Calculations on Cs2FeTiO4 (C2) with r2SCAN+U (remark: the magnetic order is undecided) yield a maximum magnetic moment on an individual atom of 3.29 μ_B, a magnetisation μ_0M of 0.26 T and an energy of the lowest non-ferromagnetic order relative to the ferromagnetic state of -0.1 meV per magnetic atom.

With r2SCAN+rVV10, we obtain for BaSrFe2O5 (C2) a maximum magnetic moment on an individual atom of 3.43 μ_B, a magnetisation μ_0M of 0.00 T and an energy of the lowest non-ferromagnetic order relative to the ferromagnetic state of -349 meV per magnetic atom.

Calculations on Ba3Fe2O6 (Cm) with r2SCAN meta-GGA yield a maximum magnetic moment on an individual atom of 3.46 μ_B, a magnetisation μ_0M of 0.00 T and an energy of the lowest non-ferromagnetic order relative to the ferromagnetic state of -246 meV per magnetic atom.

Calculations on BaCoO2 (I-42d) with r2SCAN+U yield a maximum magnetic moment on an individual atom of 2.45 μ_B, a magnetisation μ_0M of 0.00 T and an energy of the lowest non-ferromagnetic order relative to the ferromagnetic state of -20.8 meV per magnetic atom.